First-principles data

| compound | space group | functional | remark | mixing energy relative to PdNi$_{3}$Ge$_{2}$Si$_{2}$ and CoNi$_{3}$Ge$_{2}$Si$_{2}$ in the Pm structure [meV atom⁻¹] |
|---|---|---|---|---|
| Ni$_{6}$PdCoGe$_{4}$Si$_{4}$ | Cm, monoclinic | rSCAN | doubtful: it includes the strain energy of another functional's geometry | 3.715 |